| Crystal | Symmetry | Method | Shear modulus μ [GPa] | Young's modulus E [GPa] |
|---|---|---|---|---|
| CuBe₂BS₄ | Pmn2₁, no. 31 | r2SCAN | 69 | 171 |